Computed values

* TaSbO5 (No. 107), pressure: 5 GPa: DFT-PBEsol lattice constant a 5.277 Å, lattice constant c 8.974 Å, density 5.087 g/cm³, mean distance to the nearest neighbour 1.881 Å, shortest distance from Ta to its first shell of neighbours 1.829 Å, longest distance from Ta to its first shell of neighbours 1.906 Å
* Al5Ni2 (No. 166), -0.8% (0001) biaxial strain: PET-OMat-S (machine-learned potential) volume 14.0 Å³ per atom
* InBP2 (No. 156), uniaxial strain ∥ [0001]: +3%: DFT-r2SCAN mean transverse strain -0.689 %
* VTiO4 (No. 119), pressure: 16 GPa: DFT-PBEsol lattice constant a 3.726 Å, lattice constant c 8.555 Å, density 4.553 g/cm³, mean distance to the nearest neighbour 1.875 Å, shortest distance from O to its first shell of neighbours 1.871 Å, longest distance from O to its first shell of neighbours 1.966 Å
* Ba2PCl (No. 166), -1.5% (10-10) biaxial strain: HSE06@PBE theoretical smallest direct gap 1.698 eV
* In3Au (No. 71): DFT-PBEsol density 9.353 g/cm³, mean distance to the nearest neighbour 2.896 Å, lattice constant a 3.358 Å, lattice constant b 4.537 Å, lattice constant c 12.62 Å, mean distance from the Au site to its 10 nearest neighbours 2.989 Å
* RuSi2 (No. 225): DFT-PBE volume 15.3 Å³ per atom
* ordered HgTe0.5S0.5 (No. 123), with the lattice vectors of In2TeS: LDA+SOC theoretical band gap 0.00 eV
* ordered In0.5Sc0.5N (No. 115): DFT-PBEsol volume 14.8 Å³ per atom
* ordered W0.5Mo0.5Si2 (No. 12), -1% (001) biaxial strain: DFT-PBE theoretical band gap 0.00 eV
* TiWO4 (No. 30), -2.4% strain along the [100] axis, no transverse cell relaxation: PET-OMAD-S (machine-learned potential) energy relative to the unstrained cell 6.767 meV/atom, uniaxial stress, positive in tension -8.524 GPa
* Cu4PtPdCo2 (No. 99), +1.5% (001) biaxial strain: MACE-MPA-0 (machine-learned potential) energy relative to the unstrained cell 2.560 meV/atom, mean in-plane stress, positive in tension 2.017 GPa
* Ni3Pd2Co3 (No. 6), +2% (001) biaxial strain: PBE+D2 density of states within about 0.2 eV of the Fermi level 1.287 states/eV per atom, spin polarisation near the Fermi level -75.61 %, largest spin moment on one atom 1.956 μB
* TaTiGeSi3 (No. 21), -4.5% (010) biaxial strain: DFT-r2SCAN lattice constant a 4.631 Å, lattice constant b 8.589 Å, lattice constant c 8.241 Å, density 7.817 g/cm³, mean distance to the nearest neighbour 2.431 Å, shortest distance from Ti to its first shell of neighbours 2.467 Å
* LiO2 (No. 227): WC (remark: doubtful) density of states within about 0.4 eV of the Fermi level 2.131 states/eV per atom
* NiFe2Ru (No. 123), pressure: 15 GPa: DFT-PBE change in volume -8.242 %